Calculations on the band of the bend of OH bonded to two Zn (mixed with the twist of SiH2 bonded to two O; torsion of OH bonded to Si; the higher in wavenumber of 2 such; one mode per cell) at the reacting site after the step O-SiH3* + H2O → O-SiH2(OH)* + H2 (earlier: SiH3(NiPr2) binds at O-H and loses NiPr2 as HNiPr2) on amorphous InGaZnO4 surface with 6.9 OH groups per nm² (1.2 nm² surface cell) with GGA-PBEsol (remark: not checked against measurements; one small patch, and a learned potential made the glass; the product may have lower forms; rough, from few k-points) yield an in-plane IR intensity per cell (x + y) of 370 km/mol.
Calculations on the band of the umbrella of CH3 bonded to C (mixed with the wag of CH2 bonded to C and N; 8 modes per cell) at the reacting site after the step O-H* + Hf(NEt2)4 → O-Hf(NEt2)3* + HNEt2 on (101) surface of α-cristobalite SiO2 with 4.9 Q³ silanols/nm² (1.6 nm² surface cell) with GGA-PBEsol (remark: not checked against measurements; the product may have lower forms) yield a surface-normal component of the infrared intensity per cell of 22 km/mol.
Calculations on the band of the rock of CH3 bonded to N (mixed with the antisymmetric deformation of CH3 bonded to N; the highest in wavenumber of 3 such; 4 modes per cell) at the reacting site after the step Hf(NMe2)4 → Hf(NMe2)3* + NMe2* on clean Al(111) (1.1 nm² surface cell) with rev-vdW-DF2 (remark: not checked against measurements; the product may have lower forms) yield a surface-normal component of the infrared intensity per cell of 11 km/mol.
Calculations on the band of the bend of OH bonded to two Hf (the 3rd highest in wavenumber of 3 such; 2 modes per cell) at the reacting site after the step N-H* + HfCl4 → N-HfCl3* + HCl on amine-functionalized monoclinic HfO2(001) (3.8 bridging NH2 per nm², 3.8 bridging OH per nm²) (1.1 nm² surface cell) with rev-vdW-DF2 (remark: not checked against measurements; the product may have lower forms) yield a surface-normal component of the infrared intensity per cell of 25 km/mol.
Calculations on the band of the rock of CH3 bonded to C (mixed with the wag of CH2 bonded to C and Zn; the 2nd highest in wavenumber of 3 such; one mode per cell) at the reacting site after the step ZnEt2 → ZnEt* + Et* on bare Ir(111) (1.0 nm² cell) with rev-vdW-DF2 (remark: not checked against measurements; the product may have lower forms) yield a surface-normal component of the infrared intensity per cell of 50 km/mol.
Calculations on the band of the Al-O stretch of OH bonded to Al (5 modes per cell) on hydroxylated α-Al2O3(1-102), with 4.1 terminal OH and 4.1 bridging OH per nm² (1.2 nm² cell) with rev-vdW-DF2 (remark: not checked against measurements) yield a surface-normal component of the infrared intensity per cell of 160 km/mol.
Calculations on the band of the Si-N stretch of NH2 bonded to Si (3 modes per cell) on β-Si3N4(10-10) functionalized with NH2 at 4.5/nm² and NH at 4.5/nm² (1.3 nm² surface cell) with rev-vdW-DF2 (remark: not checked against measurements) yield a surface-normal component of the infrared intensity per cell of 190 km/mol.
Calculations on the band of the P-H stretch of PH2 bonded to Ge (2 modes per cell) at the reacting site after the step PH3(g) → PH2* + H* (at two bonded surface atoms (bare Ge and bare Ge)) on otherwise H-terminated Si(110) (1.3 nm² surface cell) with r2SCAN+rVV10 (remark: not checked against measurements; the product may have lower forms) yield a surface-normal component of the infrared intensity per cell of 0.4 km/mol.
Calculations on the band of the rock of CH3 bonded to N (mixed with the antisymmetric deformation of CH3 bonded to N; the highest in wavenumber of 3 such; 3 modes per cell) at the reacting site after the step Ge-H* + Hf(NMe2)4 → Ge-Hf(NMe2)3* + HNMe2 on Ge(111) slab with a single H atom adsorbed on every top-layer atom (1.2 nm² surface cell) with rev-vdW-DF2 (remark: not checked against measurements; the product may have lower forms) yield a surface-normal component of the infrared intensity per cell of 11 km/mol.
Calculations on the band of the rock of CH3 bonded to C (mixed with the twist of CH2 bonded to C and Zn; wag of CH2 bonded to C and Zn; the 4th highest in wavenumber of 4 such; 2 modes per cell) at the reacting site after the step ZnEt2 → ZnEt* + Et* on clean Ru(0001) (1.0 nm² surface cell) with rev-vdW-DF2 (remark: not checked against measurements; the product may have lower forms) yield a surface-normal component of the infrared intensity per cell of 0.6 km/mol.
With r2SCAN+rVV10, we obtain for the band of the bend of SiH bonded to four Mo (the lower in wavenumber of 2 such; one mode per cell) at the reacting site after the step SiH3* → SiH2* + H* (earlier: SiH4 dissociates at its bond to H) on bare Mo(110) (1.1 nm² cell) (remark: not checked against measurements; the product may have lower forms) a surface-normal component of the infrared intensity per cell of 0.0 km/mol.
With rev-vdW-DF2, we obtain for the band of the bend of NH bonded to three Ga (the lower in wavenumber of 2 such; one mode per cell) at the reacting site before the step N-H* + SiMe3(NMe2) → N-SiMe3* + HNMe2 on GaN(10-10) passivated with one NH2 group on every outermost Ga and one H atom on every outermost N (1.0 nm² surface cell) (remark: not checked against measurements) a surface-normal component of the infrared intensity per cell of 0.1 km/mol.
With r2SCAN+rVV10, we obtain for the band of the in-plane vibration of H bonded to three Rh (the higher in wavenumber of 2 such; one mode per cell) at the reacting site after the step H2O → OH* + H* (H2O dissociates at a bond to H) on clean Rh(111) (1.0 nm² surface cell) (remark: not checked against measurements; the product may have lower forms) a surface-normal component of the infrared intensity per cell of 0.0 km/mol.